Computed values

| Formula | Space group | Functional | Total energy with respect to the NiAs structure type [meV/atom] |
|---|---|---|---|
| vanadium phosphide | I4_1md | DFT-PBEsol | -13.07 |